Computed values

| Crystal | Symmetry | System | Method | Result |
|---|---|---|---|---|
| GeSi7 | P-43m | +1% uniaxial strain along [111] | MACE-MPA-0 (machine-learned potential) | lowest zone-center optical phonon frequency (negative if imaginary) 130.5 cm⁻¹ |
| Sr2TiSnO6 | I4/m, tetragonal | at 4 GPa | DFT-PBE | lowest zone-center optical phonon frequency (negative if imaginary) -39.42 cm⁻¹; average ε∞ 4.945; zero-frequency electronic refractive index (directional average) 2.224; ne − no 0.019 |
| TaNbN2 | Cm | - | DFT-PBEsol | lowest zone-center optical phonon frequency (negative if imaginary) 169.3 cm⁻¹ |
| PbCdSeTe | R3m, rhombohedral | +1.6% uniaxial strain along [0001], other dimensions held | DFT-PBEsol | lowest zone-center optical phonon frequency (negative if imaginary) 51.57 cm⁻¹ |